Task: estimate the rev-vdW-DF2//r²SCAN+rVV10 result for a full inhibitor layer of methanethiol (bound by MeSH + NH2* → CH3S* + NH3) on a-Si$_3$N$_4$ with 4.3 NH$_2$/nm² and 4.3 NH/nm² (1.16 nm² surface unit cell, packing density 3.4 molecules/nm²) (remark: r2SCAN+rVV10 missed its lab check on layers' densities and losses; one patch of a glass that a learned potential made; the slab has a lower form; this layer may not form).
Answer: mean reaction energy per molecule -0.14 eV and re-adsorption reaction energy of the least strongly bound molecule -0.02 eV

Q: What does RPBE give for a 4-atom Ru cluster on Ru(0001) (unreacted with the surface) (remark: the same calculation in r2SCAN+rVV10 missed its lab check; a larger cell may hold a lower, longer shape)?
A: The energy of the heaped or upright form less the flat-lying form is 1.29 eV.

Q: What does HSE06-D3(BJ)//r²SCAN+rVV10 give for Mo(CO)6 adsorbed on amorphous MoO$_3$ with 4.1 × 10¹⁴ OH/cm² (model of Mo native oxide) (cell footprint 1.46 nm²) (remark: not checked against measurements; one patch of a glass that a learned potential made)?
A: The adsorption energy for molecular (undissociated) adsorption, negative if favourable is -0.68 eV.

Q: What does HSE06 on r²SCAN+rVV10 geometries give for the (10$\bar{1}$0) 180° domain wall in wurtzite ZnO (zigzag inversion domain wall, IDB* model) (remark: not checked against measurements)?
A: The domain-wall energy is 144.2 mJ/m² and the domain-wall migration barrier per unit area is 231.2 mJ/m².

Task: estimate the B3LYP-D4/C-PCM result for the second intermediate in the aqueous cleavage of the Si-C bond of Si(CH3)2(OH)-CH3 (a cluster model of a low-k organosilicate) by acid hydrolysis with H3O⁺ (3 further explicit waters, etchant at 1 mol/L, dissociative path; at this point: with the bond broken and nothing in its place).
Answer: interatomic distance r(Si-C) for the bond to the departing group 3.158 Å

Q: What does LAK on r²SCAN geometries give for an O atom (bonded to 1 In and 3 Zn; 3.03 Å from the defect) at an O vacancy holding one H (charge -1; as H on metal; the missing O was bonded to 2 In and 1 Zn; nearest metals Zn at 1.4 Å, Ga at 1.5 Å, In at 2.4 Å, Zn at 2.9 Å and Zn at 3.5 Å) in a-InGaZnO$_4$ (cooling rate 3 K/ps) (remark: such values missed their lab check; a learned potential made the glass; metals trap two of the electrons, and in HSE06 such forms are almost never as stable as charge +1)?
A: The nuclear quadrupole coupling constant C_Q of ¹⁷O is -2.28 MHz.

Q: What does HSE06 (partly with r²SCAN force constants) + T-matrix and Boltzmann transport give for a substitutional Mo dopant in Si-I (uncharged, 2 unpaired e⁻) (remark: the same calculation in r2SCAN missed its lab check; leaves out scattering by the defect's spin or reorientation; from a small supercell, whose images affect the defect strongly)?
A: The defect concentration at which κ$_{latt}$(300 K) is 10% below its defect-free value is 2.9e+18 cm⁻³ and the defect concentration at which κ$_{latt}$(300 K) is 50% below its defect-free value is 6.4e+19 cm⁻³.

Task: estimate the HSE06 on r²SCAN geometries result for an O atom (bonded to 2 In and 2 Zn; 2.77 Å from the defect) at an O vacancy (charge 0; the missing O was bonded to 1 In, 1 Ga and 1 Zn; nearest metals Ga at 1.4 Å, In at 1.8 Å, Zn at 2.5 Å, In at 3.5 Å and In at 3.5 Å) in amorphous InGaZnO_x (In/Ga/Zn molar ratio 1/1/4) (remark: such values missed their lab check; a learned potential made the glass).
Answer: nuclear quadrupole coupling constant C_Q of ¹⁷O 3.29 MHz

Task: estimate the HSE06-D3(BJ)//r²SCAN+rVV10 result for the reaction OH* + EtOH → OEt* + H2O (EtOH = ethanol) on amorphous WO3 with 4.1 OH per nm² (a model of tungsten's native oxide) (1.46 nm² cell) (remark: not checked against measurements; one patch of a glass that a learned potential made).
Answer: reaction energy from the separated reactants to the separated products -0.20 eV

Q: What does DFT-HSE06 give for interstitial Si in zinc-blende InAs (F-43m)?
A: The distance between Si and its nearest neighbor As in the +2 charge state is 2.54 Å.

Task: estimate the rev-vdW-DF2 result for CH$_3$NHCHCH adsorbed on CoSi(100) exposing both Co and Si atoms (remark: this method missed its lab check).
Answer: formation energy referenced to gas-phase CH$_4$, NH$_3$ and H$_2$ 2.56 eV

Task: estimate the PBE0-D3(BJ)//ωB97X-D3(BJ) result for gaseous Ir(acac)(CO)2 (name: (acetylacetonato)dicarbonyliridium) (remark: not checked against measurements).
Answer: vertical ionization potential 8.20 eV, IP_ad 8.03 eV, E(neutral) − E(anion) with both at the neutral equilibrium geometry 0.31 eV, adiabatic electron affinity 0.62 eV and anion vertical detachment energy 0.85 eV

Q: What does DFT-r2SCAN give for an O vacancy in a stack of monoclinic HfO2(001) between TiN(111) electrodes (7.4 Å from the electrode's outer plane at interface 1, in the monoclinic HfO2, at a site bonded to 3 Hf, 6.3×10¹³ per cm²) (remark: one site in one model; not checked against measurements)?
A: The formation energy with E$_F$ at the electrode Fermi level, relative to O$_2$ molecules is 6.80 eV, the scavenging energy to move this site's O into the electrode (negative if favourable), on an inner site of the electrode's N, which is pushed towards the interface or into it is 6.72 eV, the oxygen scavenging energy of this site, with the O filling an existing N vacancy of the electrode (negative = favorable) is 1.96 eV and the E(O moved to nearer interface) − E(O at this site) is 1.45 eV.

Task: estimate the r²SCAN ΔSCF on r²SCAN+rVV10 geometries result for an F atom (in a molecule with no bond to the surface; bonded to C; one of 6 alike) of intact adsorbed hexafluoroacetylacetone (enol) on hydroxylated α-Al2O3(0001), with 15.3 bridging OH per nm² (coverage 0.73 per nm²) (remark: not checked against measurements; at best metastable, as a reacted form is lower).
Answer: initial-state part of the F 1s shift (relative to F bonded to C in gaseous Hhfac, 1.34 Å from its heavy neighbour) -0.30 eV

Task: estimate the ωB97M-V//ωB97X-D3(BJ) result for the gas-phase dissociation PhNO2⁻ → Ph⁻ + NO2 (parent molecule: nitrobenzene) (remark: not checked against measurements).
Answer: D(0 K) 3.10 eV

Task: estimate the rev-vdW-DF2 result for CH$_3$O(ads) → CH$_3$(ads) + O(ads) on the Rh(111) surface.
Answer: TS C···O distance (bond cleavage) 1.87 Å, magnitude of the TS imaginary frequency with the slab atoms held fixed 578 cm⁻¹, q$_{ads}$(TS), net Bader charge -0.49 e and ZPE correction to E$_a$,fwd -0.10 eV

Q: What does ωB97M-V/SMD//B3LYP-D4 give for silicon–chlorine bond hydrolysis in SiCl$_3$-Cl by liquid water (neat H₂O, 3 added explicit H₂O, associative route other than the lowest-lying one located) (remark: this method missed its lab check)?
A: The Gibbs free energy barrier at 25 °C (largest rise from the reactants or any preceding minimum) is 48.1 kJ/mol.

Task: estimate the HSE06-D3(BJ)//r²SCAN+rVV10 result for the reaction Zr(C2H5)2* + 2 F* → Zr vacancy + ZrF2(C2H5)2(g) at a top Zr atom (originally bonded to already come out onto the surface, 6.4 Å from its site, and has 6 F) on fluorinated monoclinic ZrO2(-111), with 18.0 F per nm² (in a rebuilt form of the surface, 1.33 nm² cell) (remark: not checked against measurements; the surface has many rebuilt forms, and lower ones may exist; the surface is metastable, as it has a lower form).
Answer: energy change on desorption of the etch product 2.47 eV

Q: What does PBEsol + Boltzmann transport give for CsCl-type IrAl(110) roughened by a half-monolayer strip of its own atoms between two straight steps (steps spaced roughly 12.7 Å apart, supercell area A = 76 Å²) (remark: the same calculation in r2SCAN missed its lab check on pure metals)?
A: The diffuse scattering fraction 1 - p (0 for specular scattering) is 0.419, the Δρ·d per surface, thick-film limit, averaged over current directions is 17.09 μΩ cm nm, the surface-scattering resistivity × thickness per surface of a thick film, for transport along the steps in the [001] direction is 9.71 μΩ cm nm and the size-effect resistivity increase × thickness for one surface (thick film, J ∥ [1$\bar{1}$0], J ⊥ steps) is 24.18 μΩ cm nm.

Q: What does PBE0-D3(BJ)//ωB97X-D3(BJ) give for the gas-phase EI fragmentation pathway CF$_3$CH$_2$I + e⁻ → CF$_3$CHI + H⁺ + 2e⁻ (parent molecule: 1,1,1-trifluoro-2-iodoethane)?
A: The thermochemical reaction threshold ΔE(0 K) is 17.73 eV.

Task: estimate the r²SCAN + SOC result for Sn4P3 (R-3m) (r2SCAN structure).
Answer: areal ballistic conductance for transport normal to the (0001) plane 0.266 ×10¹⁵ S/m², areal ballistic conductance for transport normal to the (10$\bar{1}$0) plane 0.402 ×10¹⁵ S/m², areal ballistic conductance for transport normal to the (11$\bar{2}$0) plane 0.415 ×10¹⁵ S/m² and areal ballistic conductance for transport normal to the (10$\bar{1}$1) plane 0.399 ×10¹⁵ S/m²

Q: What does DFT (LDA) give for a two-layer H-MoTe$_2$ slab in parallel orientation shearing from AbA-BcB to AbA-CaC stacking order (under a normal load of 0.5 GPa, stacking sequence read from the bottom, uppercase = anion) (remark: not checked against measurements)?
A: The 2D elastic coefficient C11 for an individual layer is 96.5 N/m and the 2D elastic coefficient C12 for an individual layer is 20.2 N/m.

Q: What does transition-state theory on optB88-vdW//r²SCAN+rVV10 give for bis(ethylcyclopentadienyl)ruthenium adsorbed on a full inhibitor layer of aniline (bound by aniline + OH* → C6H6N* + H2O; 2.7 per nm²) on amorphous TiO$_2$ surface bearing 4.1 OH groups per nm² (cell footprint 1.46 nm²) (remark: not checked against measurements; one patch of a glass that a learned potential made; with estimated vibrations)?
A: The Arrhenius desorption activation energy of the intact molecule at 250 °C is 1.32 eV, the log10(k$_{des}$/s⁻¹) for molecular desorption at 150 °C is 2.4, the log10(k$_{des}$/s⁻¹) for molecular desorption at 250 °C is 5.5 and the log10(k$_{des}$/s⁻¹) for molecular desorption at 350 °C is 7.5.

Task: estimate the rev-vdW-DF2 result for the surface reaction SiI$_3$OCH(CH$_2$N(CH$_3$)$_2$)(CH$_3$)(ads) → SiI$_2$OCH(CH$_2$N(CH$_3$)$_2$)(CH$_3$)(ads) + I(ads) on NiSi$_2$(111) with Si termination.
Answer: TS Si···I distance (bond cleavage) 2.92 Å, magnitude of the TS imaginary frequency with the slab atoms held fixed 47 cm⁻¹, q$_{ads}$(TS), net Bader charge -0.53 e and ZPE correction to E$_a$,fwd -0.03 eV